When MgPbSSe in P2/m is calculated with WC (remark: doubtful: it includes the strain energy of another functional's geometry), the formation enthalpy is -0.92 eV/atom.
When Cs₂K₂CdAs₂ in R3̄m is calculated with PBEsol, the formation enthalpy is -0.40 eV/atom.
We ran r2SCAN on Mg₈Pt₄Pd₂ZnIn in P2/m and found that its formation enthalpy is -0.69 eV/atom.
When CsGaBr4 in Pnma is calculated with r2SCAN, the formation enthalpy is -1.55 eV/atom.
When In₃GaV₄O₁₆ in C2 is calculated with HSE06, the formation enthalpy is -2.08 eV/atom.
We ran vdW-DF-C09 on RbAgO₂ in C2/c (remark: doubtful: it includes the strain energy of another functional's geometry) and found that its formation enthalpy is -0.81 eV/atom.
We ran vdW-DF-cx on MgZnGa₂Al₂O₈ in Imm2 and found that its formation enthalpy is -2.53 eV/atom.
When Ni₃Si₄ in C2/m is calculated with r2SCAN, the formation enthalpy is -0.36 eV/atom.
We ran PET-OMat-S (machine-learned potential) on Mn₂Fe₄Co in R3m and found that its formation enthalpy is 0.06 eV/atom.
When SrMn₂SiGe in Cmcm is calculated with r2SCAN, the formation enthalpy is -0.43 eV/atom.
When Ca5Ir3O12 in P-62m is calculated with HSE06, the formation enthalpy is -1.89 eV/atom.
When Sc₄InAl₃N₈ in R3m is calculated with rSCAN (remark: doubtful: it includes the strain energy of another functional's geometry), the formation enthalpy is -1.58 eV/atom.
When Ba2Sn3PbTe6 in Cm is calculated with PBEsol, the formation enthalpy is -0.76 eV/atom.
When Ag7In2Sn in Cm is calculated with r2SCAN, the formation enthalpy is 0.00 eV/atom.
We ran PET-OMat-S (machine-learned potential) on ZnCr2Se4 in Fd-3m and found that its formation enthalpy is -0.60 eV/atom.
When V3Al2C in P4132 is calculated with LDA (remark: doubtful: it includes the strain energy of another functional's geometry), the formation enthalpy is -0.41 eV/atom.
We ran BEEF-vdW on Fe₃Co₅Ni₂ in Cm (remark: doubtful: it includes the strain energy of another functional's geometry) and found that its formation enthalpy is 0.05 eV/atom.
We ran HSE06 on Ni₁₂AgSn₃ in P4/mmm (remark: doubtful) and found that its formation enthalpy is -0.09 eV/atom.
When Ge₁₃Si in R3 is calculated with rSCAN (remark: doubtful: it includes the strain energy of another functional's geometry), the formation enthalpy is 0.00 eV/atom.
We ran PBEsol on CoTi₂S₄ in C2/m and found that its formation enthalpy is -1.28 eV/atom.
We ran r2SCAN+D3(BJ) on AsSb₂P₃ in Cm and found that its formation enthalpy is 0.10 eV/atom.
When Ta₄Cu₃ in P6/mmm is calculated with PET-OMAD-S (machine-learned potential), the formation enthalpy is 0.02 eV/atom.
When TaW₂ReSe₈ in Pmm2 is calculated with rVV10, the formation enthalpy is -0.43 eV/atom.
When Ru₄NiAl₅ in C2/m is calculated with HSE06, the formation enthalpy is -0.89 eV/atom.
We ran optPBE-vdW on LaY₂In₃Se₆ in C2/m and found that its formation enthalpy is -1.41 eV/atom.
We ran PET-OMat-S (machine-learned potential) on Sc₂CoAs in Amm2 and found that its formation enthalpy is -0.80 eV/atom.
We ran MACE-MPA-0 (machine-learned potential) on K2SnI6 in P21/c and found that its formation enthalpy is -1.02 eV/atom.
We ran HSE06+D3(BJ) on Sn₂ZnO₃ in Pmn2₁ (remark: doubtful: it includes the strain energy of another functional's geometry) and found that its formation enthalpy is -1.18 eV/atom.
We ran PBEsol on CdWSe₄ in Pnc2 and found that its formation enthalpy is -0.17 eV/atom.
We ran PET-OMat-S (machine-learned potential) on Ni₈In in I4/mmm and found that its formation enthalpy is 0.00 eV/atom.
We ran TM on Y3Sc2InN6 in C2/m (remark: doubtful: it includes the strain energy of another functional's geometry) and found that its formation enthalpy is -1.52 eV/atom.
We ran PET-OMAD-S (machine-learned potential) on HgZn₃S₄ in P3m1 and found that its formation enthalpy is -0.64 eV/atom.